DFT results

magnesium aluminum oxide spinel, Ce dopant on a Mg site by DFT-HSE06 (remark: not checked against measurements) -> highest stable charge state 2 e, lowest charge state that is stable 0.00 e
zincblende aluminium phosphide (F-43m), vanadium dopant on an Al site, chemical potentials referenced to the elemental phases by DFT-HSE06 (remark: a hybrid suits this metal reservoir poorly; not checked against measurements) -> E_form (E_F at midgap) 0.62 eV, q minimizing the formation energy E_f(q) at E_F = E_g/2 above the VBM 0.00 e, formation energy at the VBM for charge state +1 0.53 eV, formation energy at the VBM for charge state 0 0.62 eV, formation energy at the VBM for charge state -1 2.67 eV
gas-phase ligand exchange Ru(CH3)Cp(CO)2 + GeH4 → RuHCp(CO)2 + GeH3CH3 by ωB97M-V//ωB97X-D3(BJ) (remark: not checked against measurements; part of the path wasn't followed, so the barrier may be higher; a far lower saddle may exist) -> ΔH_TS (298 K, singlet, step 1 of 2, vs. separated reactants) 194.3 kJ mol⁻¹
free monolayer of h-BN, one impact of a neutral 5 eV O atom, polar angle 0°, aim 0.1 Å from highest B, trajectory clearing a top B by 0.10 Å and a top N by 1.38 Å, T_slab = 0 K, depth origin at the host's highest atom, positive downward by r²SCAN molecular dynamics (remark: one trajectory, not a mean) -> projectile depth after 1.2 fs -3.11 Å, projectile depth after 9.2 fs -2.48 Å, projectile depth after 17.3 fs -1.85 Å, projectile depth after 26.8 fs -1.21 Å, projectile depth after 50.7 fs -1.64 Å, projectile depth after 70.4 fs -2.17 Å